| Formula | Symmetry | Case | Functional | Remark | Result |
|---|---|---|---|---|---|
| Ti3Ta3C4Si2 | P-3m1 | neutral missing C atom (v_{C}) (site 2 of 2), 48-atom supercell, referenced to the pure elements | hybrid DFT (HSE06) | doubtful: it includes the strain energy of another functional's geometry | defect formation energy 2.34 eV |
| SrHN | I4mm | (110) surface, 15.9 Å film | HISS | - | electron affinity 0.89 eV |